DFT results

1. LaPdAs (space group F-43m): SCAN+rVV10 volume 23.6 Å³ per atom
2. CsInS2 (space group C2/c): DFT-PBEsol volume 34.2 Å³ per atom
3. LiNbRhTl (space group F-43m): MS-B86bl volume 16.0 Å³ per atom
4. CaAuLi (space group Imm2), at a pressure of 6 GPa: DFT-HSE06 volume 19.9 Å³ per atom
5. BaCuGa2 (space group R-3m): PET-OMat-S (machine-learned potential) volume 24.3 Å³ per atom
6. ordered PtSe0.25S0.75 (space group I-42m): DFT-r2SCAN volume 19.4 Å³ per atom
7. BaMgAu2In2 (space group P-3m1): DFT-r2SCAN volume 26.0 Å³ per atom
8. ZrNbTi2Ge2 (space group I4mm): PET-OMat-S (machine-learned potential) volume 17.3 Å³ per atom
9. Hf2PdSi2 (space group Immm): DFT-PBEsol volume 16.2 Å³ per atom
10. In2Al2P3As (space group P-4m2): DFT-r2SCAN volume 23.6 Å³ per atom
11. Cu3In (space group Pm-3m): DFT-HSE06 volume 14.3 Å³ per atom
12. KCu2As2 (space group I4/mmm): DFT-HSE06 volume 18.9 Å³ per atom